First-principles data

formula; space group; case; method; result
SbAs3S4Te2; Cm; -; HSE06; me* 0.79 m_e
RuCoPbO6; P312; -1.5% uniaxial strain along [0001]; PET-OMat-S (machine-learned potential); volume per atom 12.4 Å³ per atom